Simulation summary

formula  space group  case  method  mean density of states in a window of roughly ±0.4 eV centred on E<sub>F</sub> [states/eV per atom]
In<sub>2</sub>Mg<sub>9</sub>Sn  P4/mmm, No. 123  neutral N in an interstitial position, 24-atom cell  DFT-PBEsol  0.401